DFT results

With vdW-DF-C09, we obtain for CaIrO4 [C2/c] an average DOS within approximately ±0.4 eV of the Fermi level of 0.583 states/eV per atom, a spin polarisation of the electronic states near the Fermi level of 39.84 % and a maximum atom-resolved spin moment of 0.438 Bohr magnetons.

Calculations on a neutral Sn-on-Si antisite defect (Sn_Si) (site 4 of 6) in monoclinic Sn2Si6C7Ge [Cm, monoclinic] (32-atom cell) with PBEsol yield an average DOS within approximately ±0.4 eV of the Fermi level of 0.082 states/eV per atom.

Calculations on hexagonal TiNbCAs [P-6m2, hexagonal] with r²SCAN yield an average DOS within approximately ±0.4 eV of the Fermi level of 0.312 states/eV per atom.

Calculations on orthorhombic Y2Ni4GeSb3 [C222, orthorhombic] with PBEsol yield an average DOS within approximately ±0.4 eV of the Fermi level of 0.460 states/eV per atom.

Calculations on tetragonal Ca3Mg4La [P4/mmm, tetragonal] with LDA yield an average DOS within approximately ±0.4 eV of the Fermi level of 0.971 states/eV per atom.

With HSE06, we obtain for a neutral Al-on-P antisite defect (Al_P) (4-fold site) in tetragonal La2Ni4AlP3 [P-4m2, tetragonal] (30-atom cell) an average DOS within approximately ±0.4 eV of the Fermi level of 0.376 states/eV per atom.

Calculations on WCoGe2Si2 [P4/mmm] with HSE06 yield an average DOS within approximately ±0.4 eV of the Fermi level of 0.187 states/eV per atom.

Calculations on a neutral Si-on-Au antisite defect (Si_Au) (8-fold site) in tetragonal CaAu6Si2 [P4/mmm, tetragonal] (36-atom cell) with PBEsol yield an average DOS within approximately ±0.4 eV of the Fermi level of 0.304 states/eV per atom.

Calculations on a Ge atom occupying a Si lattice site (Ge_Si) in hexagonal LaRh6Si3Sb [P-6m2, hexagonal] (1 in 9) with r²SCAN+SOC yield an average DOS within approximately ±0.4 eV of the Fermi level of 0.398 states/eV per atom.

With BLYP, we obtain for monoclinic TiRh2Fe [C2/m, monoclinic] an average DOS within approximately ±0.4 eV of the Fermi level of 1.105 states/eV per atom, a spin polarisation of the electronic states near the Fermi level of -21.78 % and a maximum atom-resolved spin moment of 2.395 Bohr magnetons.

With optPBE-vdW, we obtain for Mg14ZrNi [P-6m2] an average DOS within approximately ±0.4 eV of the Fermi level of 0.500 states/eV per atom.

Calculations on orthorhombic Sc6Zn5Sn [Cmmm, orthorhombic] with mBEEF yield an average DOS within approximately ±0.4 eV of the Fermi level of 0.675 states/eV per atom.

Calculations on a Mg atom occupying a Mn lattice site (Mg_Mn) in cubic MnPdCu4 [F-43m, cubic] (1 in 4) with HSE03 yield an average DOS within approximately ±0.4 eV of the Fermi level of 0.291 states/eV per atom, a spin polarisation of the electronic states near the Fermi level of -5.49 %, a total spin magnetic moment of the cell of 14.14 Bohr magnetons and a maximum atom-resolved spin moment of 4.541 Bohr magnetons.

Calculations on Ta5NbW6 [Immm] with r²SCAN+SOC yield an average DOS within approximately ±0.4 eV of the Fermi level of 0.762 states/eV per atom.

Calculations on Ti3Al [Pm-3n] with r²SCAN yield an average DOS within approximately ±0.4 eV of the Fermi level of 1.372 states/eV per atom.

With HSE06, we obtain for a Ni atom occupying a Ru lattice site (Ni_Ru) (next to 1 Hf and 7 Sc) in trigonal Sc2HfRu3 [P-3m1, trigonal] (1 in 18) an average DOS within approximately ±0.4 eV of the Fermi level of 0.397 states/eV per atom.